compound; case; theory; remark; trap energy ET − EV for the +3/+2 transition, with EV of 4H-SiC [eV]; trap energy ET − EV for the +2/+1 transition, with EV of 4H-SiC [eV]
C vacancy with added H near the interface of nitrided SiO2 on the polar faces of 4H-SiC; 3.8 Å into 4H-SiC from interface 1, Si face (0001) of 4H-SiC against nitrided SiO2; HISS; "one site in one model; a metastable level in HSE06; the same calculation in HSE06 missed its lab check"; 1.06; 1.01